First-principles data

gaseous V(thd)2O (from the crystal with space group P21, 2 formula units per primitive cell, an ordered model of a disordered crystal) was studied in rev-vdW-DF2, where its dipole moment equals 3.35 D and its mean V-O bond length equals 1.903 Å.